{"compound": "NaCd4P3", "space_group": "R-3m, No. 166", "method": "r²SCAN+rVV10", "net magnetic moment μ [μB/atom]": 0.00}
{"compound": "SmSbO4 (samarium orthoantimonate)", "space_group": "P-1, No. 2", "method": "r²SCANh", "remark": "4f moments left out", "net magnetic moment μ [μB/atom]": 0.00}
{"compound": "Sc5Ni2Al3", "space_group": "Cmcm, No. 63", "method": "DFT-r2SCAN", "net magnetic moment μ [μB/atom]": 0.00}
{"compound": "ZnInON", "space_group": "Pca21, No. 29", "method": "r²SCAN+rVV10", "net magnetic moment μ [μB/atom]": 0.00}
{"compound": "Y3Hf2N4", "space_group": "P-3m1, No. 164", "method": "rev-vdW-DF2", "net magnetic moment μ [μB/atom]": 0.00}
{"compound": "Cd2SnSiN4", "space_group": "Pmn21", "method": "DFT-r2SCAN", "net magnetic moment μ [μB/atom]": 0.00}
{"compound": "SrCu3Mn4O12", "space_group": "Im-3, No. 204", "method": "r²SCAN+U", "net magnetic moment μ [μB/atom]": 0.45}
{"compound": "Bi4MgTe7", "space_group": "P-3m1, No. 164", "method": "DFT-HSE06", "net magnetic moment μ [μB/atom]": 0.00}
{"compound": "Zn2HfO4", "space_group": "C2/m, No. 12", "method": "B3LYP", "net magnetic moment μ [μB/atom]": 0.00}
{"compound": "NaHg2O2I", "space_group": "P6222, No. 180", "method": "r²SCAN+rVV10", "net magnetic moment μ [μB/atom]": 0.00}
{"compound": "xenotime-type lutetium arsenate", "method": "DFT-r2SCAN", "net magnetic moment μ [μB/atom]": 0.00}
{"compound": "GaHf4N3", "space_group": "P63/mmc, No. 194", "method": "DFT-r2SCAN", "net magnetic moment μ [μB/atom]": 0.00}
{"compound": "GeSe2 (germanium diselenide)", "space_group": "Fdd2, No. 43", "method": "r²SCAN+rVV10", "net magnetic moment μ [μB/atom]": 0.00}
{"compound": "Nd3AgSiS7", "space_group": "P63, No. 173", "method": "DFT-r2SCAN", "remark": "4f moments left out", "net magnetic moment μ [μB/atom]": 0.00}
{"compound": "Mg2Cd3Se5", "space_group": "Cmc21, No. 36", "method": "r²SCAN+rVV10", "net magnetic moment μ [μB/atom]": 0.00}
{"compound": "InTa3N4", "space_group": "Pm-3m, No. 221", "method": "DFT-PBEsol", "net magnetic moment μ [μB/atom]": 0.00}
{"compound": "Rb3CuTe2", "space_group": "R-3c", "method": "r²SCAN+rVV10", "net magnetic moment μ [μB/atom]": 0.00}
{"compound": "LaRh3Zn2", "space_group": "P6/mmm, No. 191", "method": "DFT-r2SCAN", "net magnetic moment μ [μB/atom]": 0.00}
{"compound": "BiInTe", "space_group": "Pnma, No. 62", "method": "DFT-HSE06", "net magnetic moment μ [μB/atom]": 0.00}
{"compound": "La3Mg2TaO9", "space_group": "P21/c, No. 14", "method": "DFT-HSE06", "net magnetic moment μ [μB/atom]": 0.00}
{"compound": "Tc3Tl2S2", "space_group": "C2/m, No. 12", "method": "r²SCAN+rVV10", "remark": "the magnetic order is undecided", "net magnetic moment μ [μB/atom]": 0.27}
{"compound": "GaS2", "space_group": "P-1, No. 2", "method": "DFT-r2SCAN", "net magnetic moment μ [μB/atom]": 0.00}
{"compound": "Er4CdS7", "space_group": "Cm", "method": "r²SCAN+rVV10", "remark": "4f moments left out", "net magnetic moment μ [μB/atom]": 0.00}
{"compound": "TmBi2O4Cl", "space_group": "P4/mmm, No. 123", "method": "r²SCAN+rVV10", "remark": "4f moments left out", "net magnetic moment μ [μB/atom]": 0.00}